Calculated properties

CaPtP(112̄0) surface in P6̄m2, 22.1 Å thick film by vdW-DF → WF 3.63 eV
Zr₂VTe₆, neutral point defect v(Te) (next to 1 V and 2 Zr) in a sheet, supercell size: 27 atoms by DFT (PBEsol) → WF 4.79 eV
Nb₂Co₂GaSb(110) surface in I4̄2d, 6.1 Å thick film by r²SCAN+rVV10 → surface energy γ 2.56 J/m²
Cu₄MnSe₄(001) surface in I4̄2m, 11.1 Å thick film by optPBE-vdW → density of electronic states g(E) within roughly 0.2 eV on either side of the Fermi level 0.444 states/eV per atom, near-EF spin polarization 89.14 %, largest single-site spin moment (m_max) 3.342 μB
ordered CdSn₀.₅Ge₀.₅P₀.₅Sb₁.₅ in P1 by PET-OMAD-S (machine-learned potential) → average volume per atom 30.0 Å³ per atom
Cs₂TcBr₄I₂ in I4/mmm by PET-OMat-S (machine-learned potential) → average volume per atom 40.9 Å³ per atom
ordered GeS₀.₂Se₀.₆Te₀.₂(112̄0) surface in R3m, 7.9 Å thick film by HISS → CBM depth below vacuum 3.90 eV
VHf₂SeS₅ in Cm by DFT-LDA → net magnetization 0.11 μB/atom